First-principles data

alpha-TeO2 [P41212], no spin by r2SCAN+U -> ΔHf -1.16 eV atom⁻¹; vs experimental value: TeO2 (P41212): formation enthalpy -77.69 kcal/mol (298 K)